Calculated properties

formula  space group  system  functional  remark  result
rhombohedral BiSbSe2Te  R3m  sheet, layer count 1  DFT (LDA)  -  electron affinity 5.04 eV
monoclinic ZnGa4Al5  P2/m  (110) face, film thickness 4.1 Å  DFT (LDA)  -  density of states within about 0.2 eV of the Fermi level 0.426 states/eV per atom
rhombohedral AuSnBi  R3  -  DFT-HSE06  doubtful: it includes the strain energy of another functional's geometry  formation energy 0.04 eV/atom
Li2ThBr6  P-31m  -  rVV10  doubtful  electron effective mass 6.29 m_e
trigonal ZrNiAuAl  P-3m1  (10-10) face, film thickness 14.7 Å  DFT-PBEsol  -  density of states within about 0.2 eV of the Fermi level 0.641 states/eV per atom
monoclinic Y6Sb5Se  C2/m  (010) face, film thickness 6.4 Å  r2SCAN+SOC  -  density of states within about 0.2 eV of the Fermi level 0.526 states/eV per atom
A15 Ti3Ir  Pm-3n  Au_{Ir}, 1 of 8 replaced  DFT-PBEsol  -  density of states within about 0.4 eV of the Fermi level 1.287 states/eV per atom
tetragonal Pb3Sn2S3Se2  I4mm  (110) face, film thickness 11.8 Å  DFT-r2SCAN  -  electron affinity 3.06 eV
hexagonal Sr3MnN3  P63/m  (0001) face, film thickness 10.4 Å  DFT-HSE06  -  magnetic moment 0.14 μB/atom
cubic ScTaCr4  F-43m  neutral V_{Sc}, 24-atom simulation cell  DFT-PBEsol  -  density of states within about 0.4 eV of the Fermi level 0.997 states/eV per atom
trigonal Ga4Al4Se7S  P3m1  neutral Se_{Ga} (site 1 of 4), 48-site supercell, all Δμ = 0 relative to the elemental phases  r2SCAN+D3(BJ)  -  formation energy 2.63 eV
Ca2OsInO6  P21/c  neutral F interstitial, 40-atom cell  B3LYP  not the ground state; doubtful  calculated widest gap near the Fermi level 1.090 eV
hexagonal Mg7Ga4  P-6m2  neutral V_{Ga} (10-fold site), 33-atom simulation cell  HLE17  -  density of states within about 0.4 eV of the Fermi level 0.338 states/eV per atom
hexagonal Ni3ZnSi2  P6/mmm  neutral V_{Zn}, 36-site supercell, all Δμ = 0 relative to the elemental phases  DFT-r2SCAN  -  formation energy 1.84 eV
InGa4PAs4  R3m  (11-20) surface, 8.1 Å film  r2SCAN+D3(BJ)-ATM  -  ionization potential 5.28 eV
monoclinic Ba2GeO2Te2  P21/m  (010) face, film thickness 12.8 Å  DFT-PBEsol  -  electron affinity 3.69 eV
alpha-HGaO2  -  (010) face, film thickness 4.5 Å  DFT-PBEsol  -  ionization potential 8.42 eV
hexagonal SrAuAg  P-6m2  (11-20) face, film thickness 7.1 Å  DFT-r2SCAN  -  surface energy 0.81 J/m2
Mg2Zn2SeTe3  Pm  As substituting for Se, 1 in 4  HLE16  -  calculated widest gap near the Fermi level 1.914 eV; calculated gap between filled and empty levels 0.000 eV
tetragonal Zr3NbCu2  P4/mmm  neutral V_{Cu}, 24-site supercell, all Δμ = 0 relative to the elemental phases  DFT-r2SCAN  -  formation energy 1.28 eV
monoclinic Ti7MoCN3  Cm  -  DFT-HSE06  -  density of states within about 0.4 eV of the Fermi level 0.304 states/eV per atom
FeZn2  Cmcm  (010) surface, 13.9 Å film  DFT-HSE06  -  magnetic moment 0.94 μB/atom
monoclinic CdAl4SbP3Se  Pm  -  DFT-HSE06  -  calculated band gap 1.24 eV
Ca2CuZn4Si3  C222  -  DFT-r2SCAN  -  lattice constant a 5.718 Å; lattice constant b 5.755 Å; lattice constant c 10.61 Å
SrAg2InGa  Imm2  -  DFT-PBEsol  -  formation energy -0.31 eV/atom
tetragonal RuRh2Ga3  P4/mmm  neutral V_{Ga} (14-fold site), 24-atom simulation cell  DFT-PBEsol  -  density of states within about 0.4 eV of the Fermi level 0.517 states/eV per atom
tetragonal ScZr2ZnN  P4/mmm  neutral V_{Zr}, 30-site supercell, all Δμ = 0 relative to the elemental phases  DFT-PBEsol  -  formation energy 2.52 eV
double perovskite Cs2NaSbCl6  Fm-3m  neutral V_{Cs}, 30-site supercell, all Δμ = 0 relative to the elemental phases  DFT-PBEsol  -  formation energy 4.48 eV
RhPd2In4  I4/mmm  neutral Pd vacancy, 28-atom cell, from the pure elements  DFT-HSE06  doubtful: it includes the strain energy of another functional's geometry  formation energy 1.23 eV
Ni2CuAl  Pmmm  (110) surface, 8.2 Å film  optPBE-vdW  -  density of states within about 0.2 eV of the Fermi level 0.468 states/eV per atom
monoclinic Sc2SbAsO6  Pm  -  HSE12s  -  calculated band gap 5.08 eV
tetragonal ZrCuGeAs  P4/nmm  (100) face, film thickness 5.5 Å  PET-OMat-S (machine-learned potential)  -  surface energy 1.45 J/m2